Computed values

| crystal | system | method | remark | ¹H isotropic hyperfine coupling constant [MHz] | T(¹H) (A∥ = A_iso + 2T) [MHz] | integrated spin magnetization in the atom's Voronoi volume [electrons] |
|---|---|---|---|---|---|---|
| theta-aluminum oxide | Hf substituting for Al paired with a H interstitial defect, charge +1, spin 1/2, on the Al site with 6 O at a mean 1.93 Å, about Cs symmetry, nucleus: H with 1 O at 1.09 Å and 1 Hf at 2.48 Å, part of the defect and with the most spin | r2SCAN on HSE06 geometries | this charge is never the stable one | 159 | 26.9 | 0.345 |